Calculated properties

* VF3 (space group Pnma), (001) surface, 7.8 Å film: r²SCAN work function 6.47 eV
* BaNi3 (space group P63/mmc), (11-20) surface, 10.2 Å film: PBEsol work function 3.19 eV
* HfZrZn₄, slab cut parallel to the (100) plane, ~8 Å slab cut parallel to the {11-20} planes of the hexagonal parent structure: optB88-vdW work function 4.01 eV
* Pt2Ag3, (110) film, about 9 Å thick ({210} on the underlying cubic axes), with Cu for the outermost Ag: PBEsol work function 5.01 eV
* TaNbWMo (space group P4mm), (110) face, 4.5 Å thick: LDA work function 4.77 eV
* Hf₂S₃, slab cut parallel to the (010) plane, about 11 Å thick, with oxygen in place of the outermost sulfur: vdW-DF3-opt2 work function 3.41 eV
* ScHfP₂ (space group I4₁/amd), (110) face, 9.2 Å thick: HSE06 work function 3.73 eV
* CaPdCuZn (space group R3m), (112̄0) face, 6.4 Å thick: vdW-DF-C09 work function 3.51 eV
* FeIr₂Pt, slab cut parallel to the (100) plane, about 8 Å thick, with cobalt in place of the outermost iron: PBEsol work function 5.44 eV
* Y₂SbTe (space group P4/mmm), (110) face, 18.3 Å thick: HISS+SOC (remark: doubtful) work function 3.13 eV
* NbPt, slab cut parallel to the (100) plane, about 9 Å thick, with vanadium in place of the outermost niobium: SCAN+rVV10 (remark: doubtful) work function 4.69 eV
* MgPSe₃, silicon-on-phosphorus substitution in a sheet, 7.14% Si-doped: r²SCAN work function 6.38 eV
* PtPd5Ag4 (space group P4/mmm), (110) surface, 3.9 Å film: HSE06 work function 4.74 eV
* TaFeB (space group P6̄2m), (101̄0) face, 15.3 Å thick: r²SCAN (remark: doubtful) work function 3.75 eV
* B4PAs2Sb (space group R3m), (11-20) surface, 5.1 Å film: HSE06 (remark: doubtful) work function 5.59 eV
* Pd3NiZn2 (space group Cmmm), (010) surface, 12.7 Å film: r²SCAN (remark: doubtful) work function 4.63 eV
* BaRuZnP (space group P4/nmm), (100) face, 7.9 Å thick: r2SCAN+SOC work function 2.78 eV
* MnP-type ZrTe (space group Pnma), (110) face, 8.3 Å thick: r2SCAN+D3(BJ)-ATM+SOC (remark: doubtful) work function 3.76 eV
* B₅P₂AsSb₂ (space group C2), (100) face, 3.8 Å thick: SG4 (remark: doubtful) work function 4.48 eV
* MnGa₁₂ (space group Im3̄), (001) face, 7.5 Å thick: HSE12s (remark: doubtful) work function 4.19 eV
* Cs2Ni3Te4 (space group Fmmm), (110) surface, 8.5 Å film: WC work function 3.17 eV
* Ta2Nb7 (space group C2/m), (010) surface, 9.3 Å film: HISS work function 4.87 eV
* Sc₄HfN₄ (space group R3̄m), (101̄1) face, 5.5 Å thick: HSE06 work function 3.59 eV
* LaYGeSe (space group R3m), (112̄0) face, 6.3 Å thick: HSE06 work function 3.41 eV